With r2SCAN shifted to the HSE06 gap, we obtain for TlIn3F10 (Pmma) a direct-transition absorption onset at α = 1 × 10⁴ cm⁻¹ of 5.32 eV, a computed onset–gap separation (E_onset − E_gap) of 0.33 eV, a direct-transition absorption onset at α = 10 × 10⁴ cm⁻¹ of 5.75 eV, a direct-transition absorption coefficient α(589 nm) of 0.00 per μm and a theoretical maximum power conversion efficiency of a 0.5 μm thick solar cell from direct absorption of 0.0 %.
With r2SCAN shifted to the HSE06 gap, we obtain for calcium zirconium titanium oxide (CaZrTi2O7) (C2) a direct-transition absorption onset at α = 1 × 10⁴ cm⁻¹ of 5.56 eV, a computed onset–gap separation (E_onset − E_gap) of 0.13 eV, a direct-transition absorption onset at α = 10 × 10⁴ cm⁻¹ of 5.63 eV, a direct-transition absorption coefficient α(589 nm) of 0.00 per μm and a theoretical maximum power conversion efficiency of a 0.5 μm thick solar cell from direct absorption of 0.0 %.
Calculations on thallium uranium titanium oxide (Tl2U3TiO12) (R-3m) with r2SCAN shifted to the HSE06 gap yield a direct-transition absorption onset at α = 1 × 10⁴ cm⁻¹ of 4.10 eV, a computed onset–gap separation (E_onset − E_gap) of 0.59 eV, a direct-transition absorption onset at α = 10 × 10⁴ cm⁻¹ of 4.30 eV, a direct-transition absorption coefficient α(589 nm) of 0.00 per μm and a theoretical maximum power conversion efficiency of a 0.5 μm thick solar cell from direct absorption of 0.1 %.
Calculations on iron aluminum oxide (FeAlO3) (Pnma) with r2SCAN+U shifted to the HSE06 gap yield a direct-transition absorption onset at α = 1 × 10⁴ cm⁻¹ of 3.82 eV, a computed onset–gap separation (E_onset − E_gap) of 0.08 eV, a direct-transition absorption onset at α = 10 × 10⁴ cm⁻¹ of 4.02 eV, a direct-transition absorption coefficient α(589 nm) of 0.00 per μm and a theoretical maximum power conversion efficiency of a 0.5 μm thick solar cell from direct absorption of 0.2 %.
Calculations on KBiHg2F8 (Pmmm) with r2SCAN shifted to the HSE06 gap yield a direct-transition absorption onset at α = 1 × 10⁴ cm⁻¹ of 4.43 eV, a computed onset–gap separation (E_onset − E_gap) of 0.40 eV, a direct-transition absorption onset at α = 10 × 10⁴ cm⁻¹ of 4.66 eV, a direct-transition absorption coefficient α(589 nm) of 0.00 per μm and a theoretical maximum power conversion efficiency of a 0.5 μm thick solar cell from direct absorption of 0.0 %.
Calculations on strontium tungsten oxide (SrWO4) (P21/c) with r2SCAN shifted to the HSE06 gap yield a direct-transition absorption onset at α = 1 × 10⁴ cm⁻¹ of 6.46 eV, a computed onset–gap separation (E_onset − E_gap) of 0.14 eV, a direct-transition absorption onset at α = 10 × 10⁴ cm⁻¹ of 6.61 eV, a direct-transition absorption coefficient α(589 nm) of 0.00 per μm and a theoretical maximum power conversion efficiency of a 0.5 μm thick solar cell from direct absorption of 0.0 %.
With r2SCAN+rVV10 shifted to the HSE06 gap, we obtain for F6 Ge2 Sr1 (C2/m) a direct-transition absorption onset at α = 1 × 10⁴ cm⁻¹ of 5.48 eV, a computed onset–gap separation (E_onset − E_gap) of 0.51 eV, a direct-transition absorption onset at α = 10 × 10⁴ cm⁻¹ of 5.48 eV, a direct-transition absorption coefficient α(589 nm) of 0.00 per μm and a theoretical maximum power conversion efficiency of a 0.5 μm thick solar cell from direct absorption of 0.0 %.
Calculations on potassium praseodymium oxide (KPrO2) (R-3m) with r2SCAN shifted to the HSE06 gap (remark: 4f levels left out) yield a direct-transition absorption onset at α = 1 × 10⁴ cm⁻¹ of 5.12 eV, a computed onset–gap separation (E_onset − E_gap) of 0.05 eV, a direct-transition absorption onset at α = 10 × 10⁴ cm⁻¹ of 5.36 eV, a direct-transition absorption coefficient α(589 nm) of 0.00 per μm and a theoretical maximum power conversion efficiency of a 0.5 μm thick solar cell from direct absorption of 0.0 %.
Calculations on thallium beryllium chloride (TlBeCl3) (C2/m) with r2SCAN+rVV10 shifted to the HSE06 gap yield a direct-transition absorption onset at α = 1 × 10⁴ cm⁻¹ of 5.37 eV, a computed onset–gap separation (E_onset − E_gap) of 0.44 eV, a direct-transition absorption onset at α = 10 × 10⁴ cm⁻¹ of 5.77 eV, a direct-transition absorption coefficient α(589 nm) of 0.00 per μm and a theoretical maximum power conversion efficiency of a 0.5 μm thick solar cell from direct absorption of 0.0 %.
With r2SCAN shifted to the HSE06 gap, we obtain for B12 H12 Ra1 (P31c) a direct-transition absorption onset at α = 1 × 10⁴ cm⁻¹ of 7.28 eV, a computed onset–gap separation (E_onset − E_gap) of 0.51 eV, a direct-transition absorption onset at α = 10 × 10⁴ cm⁻¹ of 7.42 eV, a direct-transition absorption coefficient α(589 nm) of 0.00 per μm and a theoretical maximum power conversion efficiency of a 0.5 μm thick solar cell from direct absorption of 0.0 %.
Calculations on Li4Ca3Si2N6 (C2/m) with r2SCAN shifted to the HSE06 gap yield a direct-transition absorption onset at α = 1 × 10⁴ cm⁻¹ of 3.61 eV, a computed onset–gap separation (E_onset − E_gap) of 0.09 eV, a direct-transition absorption onset at α = 10 × 10⁴ cm⁻¹ of 4.61 eV, a direct-transition absorption coefficient α(589 nm) of 0.00 per μm and a theoretical maximum power conversion efficiency of a 0.5 μm thick solar cell from direct absorption of 0.8 %.
With r2SCAN shifted to the HSE06 gap, we obtain for CaZnGe2N4 (I-4) a direct-transition absorption onset at α = 1 × 10⁴ cm⁻¹ of 3.15 eV, a computed onset–gap separation (E_onset − E_gap) of 0.07 eV, a direct-transition absorption onset at α = 10 × 10⁴ cm⁻¹ of 4.48 eV, a direct-transition absorption coefficient α(589 nm) of 0.00 per μm and a theoretical maximum power conversion efficiency of a 0.5 μm thick solar cell from direct absorption of 3.2 %.
Calculations on lanthanum zinc oxide (La4Zn3O9) (Pnma) with r2SCAN shifted to the HSE06 gap yield a direct-transition absorption onset at α = 1 × 10⁴ cm⁻¹ of 4.62 eV, a computed onset–gap separation (E_onset − E_gap) of 1.18 eV, a direct-transition absorption onset at α = 10 × 10⁴ cm⁻¹ of 5.59 eV, a direct-transition absorption coefficient α(589 nm) of 0.00 per μm and a theoretical maximum power conversion efficiency of a 0.5 μm thick solar cell from direct absorption of 0.1 %.
Calculations on ZnBe2Te3 (Cc) with r2SCAN shifted to the HSE06 gap yield a direct-transition absorption onset at α = 1 × 10⁴ cm⁻¹ of 3.50 eV, a computed onset–gap separation (E_onset − E_gap) of 0.73 eV, a direct-transition absorption onset at α = 10 × 10⁴ cm⁻¹ of 3.85 eV, a direct-transition absorption coefficient α(589 nm) of 0.00 per μm and a theoretical maximum power conversion efficiency of a 0.5 μm thick solar cell from direct absorption of 1.1 %.
Calculations on sodium lithium hafnium chloride (NaLiHfCl6) (P-31c) with r2SCAN+rVV10 shifted to the HSE06 gap yield a direct-transition absorption onset at α = 1 × 10⁴ cm⁻¹ of 5.57 eV, a computed onset–gap separation (E_onset − E_gap) of 0.03 eV, a direct-transition absorption onset at α = 10 × 10⁴ cm⁻¹ of 5.66 eV, a direct-transition absorption coefficient α(589 nm) of 0.00 per μm and a theoretical maximum power conversion efficiency of a 0.5 μm thick solar cell from direct absorption of 0.0 %.
With r2SCAN+rVV10 shifted to the HSE06 gap, we obtain for C12H12CoN4O4 (C2/c) a direct-transition absorption onset at α = 1 × 10⁴ cm⁻¹ of 3.73 eV, a computed onset–gap separation (E_onset − E_gap) of 0.05 eV, a direct-transition absorption onset at α = 10 × 10⁴ cm⁻¹ of 4.04 eV, a direct-transition absorption coefficient α(589 nm) of 0.00 per μm and a theoretical maximum power conversion efficiency of a 0.5 μm thick solar cell from direct absorption of 0.3 %.